LiZn2InO4 (I-42m) / DFT (PBEsol) / lowest optical phonon at the zone centre (negative if imaginary): 118.3 cm⁻¹